Calculated properties

ordered GaP₀.₅As₀.₃₇₅Sb₀.₁₂₅ [P3m1] was studied in DFT-HSE06, where its conduction-band effective mass equals 0.18 m0. Within DFT-PBEsol, ordered Ga₀.₅Al₀.₅BN₂ [Pm] is found to have a conduction-band effective mass of 0.79 m0. Sn₂Pb₃SeTe₄ [R3m] was studied in DFT-HSE06 (remark: doubtful), where its conduction-band effective mass equals 0.13 m0. ordered NaAlS₀.₅Te₀.₅Se [C2] was studied in vdW-DF-cx, where its conduction-band effective mass equals 0.23 m0. Ga₂B₂AsPSb₂ [C2] was studied in revTPSS (remark: doubtful: the gap is so narrow that the bands may be inverted), where its conduction-band effective mass equals 0.26 m0. Ga₂SrSe₂Te₂ [Cccm] was studied in DFT (LDA), where its conduction-band effective mass equals 0.29 m0. Within MS2, B2NP [P-4m2] is found to have a conduction-band effective mass of 0.31 m0. Within r2SCAN-L, AgYSrSe₃ [Cmcm] is found to have a conduction-band effective mass of 0.75 m0.